| crystal | space group | functional | result |
|---|---|---|---|
| LuAl2SbTe6 | No. 6 | r2SCAN+D3 | volume 32.7 Å³/atom |
| LuAgSe2 | No. 19 | r2SCAN | high-frequency dielectric constant ε∞ (r2SCAN) 7.89 |
| SO3I3Cl | No. 4 | HSE06+D3 | calculated smallest direct band-gap energy Eg,dir 2.53 eV; theoretical density 3.78 g/cc; energy relative to competing phases 47 meV atom⁻¹ |
| LiSrGdTe3 | No. 63 | PBE | formation enthalpy -1.44 eV/atom |
| Na4Zn2B2O7 | No. 5 | a learned potential, which relaxed it where DFT didn't | V (MLIP-relaxed) 11.76 Å³/atom; E_form (relaxed and evaluated with an ML potential) -2.155 eV/atom; energy above the convex hull after relaxation with a machine-learned potential alone 55 meV atom⁻¹ |
| Ce2AuN2Br | No. 129 | r2SCAN | formation enthalpy -1.58 eV/atom |
| ZrZnAl2 | I4/mmm | r2SCAN | magnetization M 0.00 μB/atom |
| vanadium oxydichloride | No. 15 | r2SCAN+U+rVV10 | magnetization M 0.00 μB/atom |